First-principles data

## SrAu2Zn2 (#139)
DFT (PBEsol) results
incompressibility: 75 GPa

## ordered Cd0.5Mg0.5Se0.25S0.75 (#5)
PET-MAD-S 1.6 (machine-learned potential) results
incompressibility: 56 GPa

## V3Cr5 (#123)
PET-OMat-S (machine-learned potential) results
incompressibility: 215 GPa

## Ti2S3Te (Pmn21)
r2SCAN+rVV10 results
incompressibility: 31 GPa

## TiAgAl (P63/mmc)
MACE-MPA-0 (machine-learned potential) results
incompressibility: 93 GPa

## ScBiSe3 (P21/m)
PET-OMAD-S (machine-learned potential) results
incompressibility: 32 GPa

## ordered SrS0.5Te0.5 (#166)
DFT (PBEsol) results
incompressibility: 43 GPa

## SrH2SnO2BrCl (#8)
MACE-MPA-0 (machine-learned potential) results
incompressibility: 25 GPa

## Hf2Zr2VMoNi2 (#107)
PET-OMat-S (machine-learned potential) results
incompressibility: 124 GPa

## HfPdCuSn (#216)
BLYP results
incompressibility: 111 GPa

## Ba2SnO4 (#55)
HSE12 results
incompressibility: 104 GPa

## Cd4Hg2S3TeSe2 (Cm)
PET-OMAD-S (machine-learned potential) results
incompressibility: 52 GPa

## Ba2LuPdO6 (#225)
DFT (PBEsol) results
incompressibility: 147 GPa

## YNbN2 (#166)
HSE06 hybrid DFT results
incompressibility: 252 GPa

## TaNbCo6 (P4/mmm)
MACE-MPA-0 (machine-learned potential) results
incompressibility: 238 GPa

## ordered Mg0.25Zn1.75Ge (#215)
HSE06 hybrid DFT results
incompressibility: 66 GPa